[LAK on r2SCAN geometries] amorphous ternary oxide containing indium and gallium in a mole ratio of 2 to 1, H atom (of a hydroxyl; nearest O at 1.026 and 1.51 Å; its O has Ga at 1.86 Å (which has 5 O), In at 2.16 Å (5 O)) at interstitial H (charge +1; as a hydroxyl; nearest metals In at 2.3 Å, Ga at 2.4 Å, Ga at 2.7 Å, In at 3.0 Å and In at 3.2 Å) (remark: such values missed their lab check, which had only other elements; a learned potential made the glass): quadrupole coupling C_Q of ²H = 0.139 MHz, field-gradient asymmetry η = 0.13